First-principles data

Task: estimate the DFT (LDA) result for Sn$_{2}$AsP (No. 123) (remark: doubtful: it includes the strain energy of another functional's geometry).
Answer: energy of mixing from SnP and SnAs in the Fm-3m structure 13.73 meV/atom